First-principles data

Compound, Symmetry, System, Method, Remark, Result, observed
CsGdMnSe3, #63, "neutral selenium vacancy (next to 2 Mn), 36-atom supercell", B3PW91, not the ground state, largest spin moment on one atom 6.867 μB, -
KLaYMnO5, #44, -, HSE06, -, largest spin moment on one atom 3.406 μB, -
MnPbTeO6, #149, -, r2SCAN-L, not the ground state, largest spin moment on one atom 2.670 μB, -
AgCuAsO4, #82, "neutral silver antisite on the copper site, 28-atom supercell", PBEsol, -, largest spin moment on one atom 0.484 μB, -
CsMnBiCl6, P312, "neutral Cl vacancy, 27-atom cell", TASK, -, largest spin moment on one atom 4.635 μB, -
K4Na2AsBi, #187, "sulfur on the arsenic site, 1 out of 4", HSEsol, -, largest spin moment on one atom 0.011 μB, -
MnO, #189, -, HSE06, -, largest spin moment on one atom 4.477 μB, MnO (Fm-3m): ordered moment = 4.79 μB (for Mn)
Li6CuB4O10, #1, -, PBEsol+SOC, -, "largest spin moment on one atom 0.585 μB; largest orbital moment on one atom, in size 0.030 μB", -
α-WO3, #130, "nickel on the tungsten site, 12.5% Ni doping", r2SCAN+rVV10, "doubtful: the cells may differ in a second way, such as a distortion that only some of them made, so their differences needn't come from the stated change", largest spin moment on one atom 0.879 μB, -
(1 0 0) SrCuNiF6 surface, #5, 8.1 Å thick film, PBEsol, -, largest spin moment on one atom 1.686 μB, -
(11-20) NiF3 surface, #148, 4.8 Å thick film, MS0, -, largest spin moment on one atom 0.959 μB, -
MnFe2Al, #139, -, BEEF-vdW, -, largest spin moment on one atom 2.183 μB, -